crystal	space group	system	functional	result
ordered Zr0.5Ti0.5PdSn	P-4m2	at p = 2 GPa	PBEsol	lattice constant a 4.379 Å; lattice constant c 6.194 Å; density 8.241 g/cm³; mean distance to the nearest neighbour 2.673 Å; shortest distance from Zr to its first shell of neighbours 2.708 Å; longest distance from Zr to its first shell of neighbours 2.708 Å
WV3O8 (tungsten vanadium oxide)	C2/m	-	AM05+U	computed band gap 0.00 eV